DFT results

Q: What does ωB97X-D3(BJ) give for gaseous RuFCl3⁺ (doublet, cation of: trichlorofluororuthenium)?
A: The max. bond angle Cl-Ru-F is 123 deg.